| Formula | Symmetry | Theory | Fröhlich coupling constant α for electrons | Electron polaron binding energy [meV] | Conduction-band polaron mass [m₀] | Fröhlich coupling constant α for holes | Polaron binding energy for holes [meV] | Polaronic hole mass [m₀] |
|---|---|---|---|---|---|---|---|---|
| CsO6Se2Y | Pa-3 | r²SCAN | 3.68 | 179 | 2.3 | 4.56 | 225 | 4.6 |